## L12 CoPt3
AM05 results
lattice parameter a: 3.823 Å
experiment: a = 3.831 Å (Cu3Au (L1_2) type, ordered at 700 C)